Calculations on hexagonal Co7V in P-6m2 with SevenNet-l3i5 (machine-learned potential) yield a bulk modulus B of 161 GPa.
Calculations on tetragonal ScCs2Cl5 in P4/mmm with HSE12s (remark: doubtful) yield a conduction-band effective mass of 2.40 m_e.
With optB86b-vdW, we obtain for Au4AgGa in Cmmm (remark: doubtful: it includes the strain energy of another functional's geometry) a formation enthalpy of -0.07 eV atom⁻¹.
With HISS, we obtain for cubic AlCr in Fd-3m (+1.5% (110) biaxial strain) a calculated electronic band gap of 0.42 eV.
Calculations on trigonal Sn4Rh in P3_121 (+2% (11-20) biaxial strain) with PBEsol yield a cell volume per atom of 23.3 Å³/atom.
Calculations on chalcopyrite AlAgTe2 (ε_biax = +3% in the (100) plane, all other strains zero) with r2SCAN-L yield a hole effective mass m_h* harmonically averaged over directions of 0.340 m_e.
With PBEsol, we obtain for tetragonal BaSrSb in I4/mmm a cell volume per atom of 37.9 Å³/atom.
Calculations on orthorhombic CBr4N2S3 in Pna2_1 (external pressure of 2 GPa) with HSE06+D3(BJ) yield a conduction-band effective mass of 3.96 m_e.